Calculated properties

antiperovskite Sr3SnO in Pm-3m, ε_biax = +2.4% in the (001) plane, all other strains zero by HSE06 → energy relative to the unstrained structure 11.08 meV per atom, mean in-plane stress σ∥ (positive = tensile) 2.575 GPa